Simulation summary

RPBE//rev-vdW-DF2 run on AlB2-type ZrB2 (No. 191) (remark: not checked against measurements) finished: ΔGf(200 °C), harmonic approximation = -0.984 eV atom⁻¹, ΔGf(300 °C), harmonic approximation = -0.980 eV atom⁻¹, ΔGf(400 °C), harmonic approximation = -0.976 eV atom⁻¹
r2SCAN+rVV10 run on bare (111) face of copper, reaction HfCp(NMe2)3 → C11H22HfN3* + H* (by C-H scission; HfCp(NMe2)3 = (cyclopentadienyl)tris(dimethylamido)hafnium) at a full inhibitor layer of hexafluoroacetylacetone (enol) (bound by Hhfac → C5HO2F6* + ½ H2; 2.7 per nm²), less one molecule per cell,, cell footprint 1.48 nm² (remark: an unconfirmed saddle; the inhibitors move aside, over an unknown barrier) finished: Bader partial charge on the reacting Cu atom in the transition-state structure = 0.07 e, Bader partial charge on the reacting C atom in the transition-state structure = 0.58 e, Bader partial charge on the reacting H atom in the transition-state structure = -0.21 e
r2SCAN+rVV10 run on SiO2 glass with six Si atoms per OH group (represented by Si36O75H6), reaction Si-O + NH3 → Si-NH2 + H-O of one molecule with one Si-O bond, post-reaction structure for a 1.62 Å scissile bond chosen as representative, where the attacked silicon had 4 O ligands and the leaving oxygen bound 2 Si at 137° to the bond (remark: the glass is a bond-switching model) finished: Bader effective charge of the Si being attacked = 3.24 e, AIM charge on the departing oxygen atom = -1.47 e, Bader charge of the molecule-derived N = -1.61 e, net Bader charge on the transferring H = 0.64 e
harmonic transition-state theory on rev-vdW-DF2 run on H elimination from cyclo[C(CHCH3)CHCHCHCH]* to give cyclo[C(CHCH2)CHCHCHCH]* + H* on the Si-terminated (011) face of IrSi (b < a < c) (remark: this method missed its lab check on barriers) finished: log10(kf/s⁻¹) at 200 °C = 1.8, log10(kf/s⁻¹) at 300 °C = 3.7, log10(kf/s⁻¹) at 400 °C = 5.1, log10 of the site-normalized backward rate constant in s⁻¹ at unit coverages, 300 °C = 5.7, log10 of the fraction of gas-phase collisions with the surface that lead to reaction at 300 °C = 0.0
HSE06-D3(BJ)//r2SCAN+rVV10 run on amorphous SiO2 with 4.1 OH per 100 Å² of surface, reaction O-H* + AlMe2(OiPr) → O-AlMe2* + iPrOH (AlMe2(OiPr) = isopropoxodimethylaluminium) at a full inhibitor layer of acetic acid (bound by AcOH + OH* → C2H3O2* + H2O; 3.4 per nm²), less one molecule per cell,, cell footprint 1.45 nm² (remark: not checked against measurements; one patch of a glass that a learned potential made; the slab has a lower form) finished: apparent barrier (transition state vs. separated reactants) = -1.06 eV, Ea from the adsorbed state = 0.33 eV, energy of the adsorbed products relative to the separated reactants = -1.94 eV, reaction energy from the separated reactants to the separated products = -0.87 eV
HSE06 (partly with r2SCAN force constants) + T-matrix and Boltzmann transport run on MgO, copper replacing magnesium (Cu_{Mg}), 1×10²⁰ cm⁻³ of defects in the -1 charge state, neglecting phonon-carrier scattering (remark: the same calculation in r2SCAN missed its lab check on dopants that give free carriers; the defect's scattering is probably a little low) finished: κL (300 K, defect IFC perturbation only) = 45.8 W/m-K
rev-vdW-DF2 run on breakdown of Rh(CH2CHCH2)(CO) already adsorbed on Al/Rh-terminated RhAl(110) into Rh(CH2CHCH2)* and CO* (remark: this method puts whole depositions too far uphill) finished: surface reaction energy ΔE, each adsorbate in its own cell = 0.36 eV
HISS run on Ga dangling bond (backed by three N) with added H near the interface of SiO2 on GaN(1-100), located in GaN, interface 1 at a distance of 0.6 Å (remark: one site in one model; shallow levels aren't counted; a lower structure may be missing; the passivant doesn't stay bonded at the defect; the defect moves or rebonds away from this site) finished: stable charge state at the VBM of GaN = 2 e, stable charge state for the Fermi level at the GaN conduction band minimum = 0.00 e
ωB97M-V//ωB97X-D3(BJ) run on the gas-phase dissociation Hf(OMe)⁺ → Hf + OCH3⁺ (rearranged) (remark: not checked against measurements; an atom's spin-orbit lowering may be too small) finished: ΔE_diss(0 K) = 6.21 eV
r2SCAN+rVV10//rev-vdW-DF2 run on reaction CHCHC(CHC)CHCH* + O* → CHCHC(CHC)CHC* + OH* on the Ni(111) surface (remark: not checked against measurements) finished: surface reaction energy ΔE, each adsorbate in its own cell = 0.08 eV
scalar-relativistic r2SCAN run on pair of neutral Cu and Ru atoms in vacuum, μ < 0 if Ru is δ−, lowest-energy electronic solution found finished: permanent dipole moment (PDM) at R = 2.2 Å = 0.78 D
r2SCAN ΔSCF on r2SCAN+rVV10 geometries run on bare NiAl(110), O atom (bonded to C and Si, and to Al of the surface) of intact adsorbed SiMe3(OMe), coverage 1.08 per nm² (remark: not checked against measurements) finished: initial-state part of the O 1s shift (relative to O bonded to C and Si in gaseous SiMe3(OMe), after adding the adsorbate-free surface's work function) = 2.73 eV
HSE06 ΔSCF on r2SCAN geometries run on monoclinic HfO2 (P21/c), Sn on Hf's site next to interstitial H, charge +1, atom: Hf with 7 O at 2.07 to 2.20 Å and 1 H at 2.39 Å, 2.4 Å from the defect (remark: such values missed their lab check, which had only other elements; the frozen core may make Hf's shifts 10 to 20% too large) finished: binding-energy shift of the Hf 4f photoemission peak from its position in the defect-free material = 0.37 eV
LAK on r2SCAN geometries run on amorphous In-Ga-Zn oxide (In:Ga:Zn = 3:1:1), O atom (bonded to 2 In and 1 Ga at 1.84 to 2.15 Å) (the higher in coupling of 2 such), defect-free, quenched sample 2 (remark: such values missed their lab check; a learned potential made the glass) finished: NQCC C_Q for ¹⁷O = 3.86 MHz
RPBE//rev-vdW-DF2 run on the reaction W(CH3NCH2)* → W* + CH3NCH2* on Si-terminated tetragonal WSi2(112) (remark: this method puts whole depositions too far uphill; the surface itself rearranges) finished: surface reaction energy ΔE, each adsorbate in its own cell = 1.18 eV
r2SCAN run on BN (No. 216), chromium replacing boron (Cr_{B}), global-minimum configuration found for each charge state (remark: not checked against measurements) finished: min eig(Pij), elastic dipole tensor, q = -1, EF − E_VBM = 0 (positive for expansion) = 24.7 eV, middle eigenvalue of the elastic dipole tensor, charge state -1, EF at the valence band maximum (positive for lattice expansion) = 30.7 eV, largest principal value of the elastic dipole tensor in charge state -1 with the Fermi level at the VBM (positive for lattice expansion) = 30.7 eV
r2SCAN run on a-GaZnO (Ga:Zn = 1:5), Zn atom (with a share of the trapped electrons; neighbours O at 1.94 and 2.00 Å; nearest metal Zn at 2.43 Å; 2.22 Å from the defect) at an O vacancy holding one H (charge -1; as H on metal; the missing O was bonded to 4 Zn; nearest metals Zn at 1.7 Å, Zn at 2.1 Å, Zn at 2.2 Å, Zn at 2.7 Å and Ga at 3.1 Å) (remark: not checked against measurements; a learned potential made the glass; it may ionize in a larger cell; metals trap two of the electrons, and in HSE06 such forms are almost never as stable as charge +1; without the cell's charged background, about 0.2 eV higher per unit of positive charge; with the core hole its sign may differ) finished: initial-state zinc 1s core-electron binding energy minus its mean value in the film without defects = 0.47 eV, Zn 1s BE shift (initial state only, same atom, defective minus pristine) = -0.08 eV
transition-state theory on HSE06-D3(BJ)//r2SCAN+rVV10 run on amorphous Al2O3 with 7.2 OH per nm², reaction [C3H7O]* + MoO2Cl2 → Cl* + [C3H7O]MoO2Cl at a full inhibitor layer of isopropanol (bound by iPrOH + OH* → C3H7O* + H2O; 3.6 per nm²), less one molecule per cell,, 1.11 nm² cell, gas at 10 Pa (remark: not checked against measurements; an unconfirmed saddle; one patch of a glass that a learned potential made; the slab has a lower form; with estimated vibrations) finished: kB T² d ln k/dT for the reaction from the adsorbed state at 400 °C = 0.96 eV, decadic logarithm of the rate coefficient in s⁻¹ for reaction out of the adsorbed state at 400 °C = 6.0, log10(k_rev/s⁻¹) at 400 °C = 9.0, log10 of the fraction of impinging molecules that react at 400 °C = -2.1
optB88-vdW//r2SCAN+rVV10 run on amorphous TiO2 with 4.1 OH per nm², reaction [C2H5O]* + Hf(NMe2)4 → NMe2* + [C2H5O]Hf(NMe2)3 (Hf(NMe2)4 = tetrakis(dimethylamido)hafnium) at a full inhibitor layer of ethanol (bound by EtOH + OH* → C2H5O* + H2O; 4.1 per nm²), less one molecule per cell,, 1.46 nm² cell (remark: not checked against measurements; one patch of a glass that a learned potential made) finished: reaction energy from the separated reactants to the separated products = 0.02 eV
r2SCAN-D4//ωB97X-D3(BJ) run on dissociation of HfCl3I into HfCl3 and I in the gas phase (remark: not checked against measurements) finished: bond dissociation energy D_0 = 3.70 eV
RPBE//rev-vdW-DF2 run on CHCHCHCHCH on CO-precovered Rh(111) (4.0 CO/nm²), 1.01 nm² of surface per periodic cell (remark: the same calculation in rev-vdW-DF2 missed its lab check on clean surfaces) finished: ΔEf [CH4(g)/H2(g) reference] = 6.09 eV, ΔE_ads relative to the clean surface (positive = weaker adsorption) = 0.08 eV
r2SCAN-D4//ωB97X-D3(BJ) run on gas-phase dissociative electron attachment e⁻ + GaMeCl2 → GaCl2 + CH3⁻ (remark: not checked against measurements) finished: thermodynamic threshold energy at 0 K = 3.10 eV
r2SCAN run on a-In–Ga–Zn–O with cation ratio In:Ga:Zn = 2:2:1, O atom (bonded to 1 In, 2 Ga and 1 Zn; 3.52 Å from the defect) at interstitial H (charge +1; as a hydroxyl; nearest metals Ga at 2.4 Å, Zn at 2.6 Å, In at 2.7 Å, Ga at 2.8 Å and In at 2.9 Å) (remark: such values missed their lab check; a learned potential made the glass) finished: NQCC C_Q for ¹⁷O = -2.44 MHz, EFG tensor asymmetry = 0.76
r2SCAN-D4//ωB97X-D3(BJ) run on ion-pair production in the gas phase (e + YBr2 → YBr⁺ + Br⁻ + e) (remark: not checked against measurements) finished: thermodynamic threshold energy at 0 K = 7.59 eV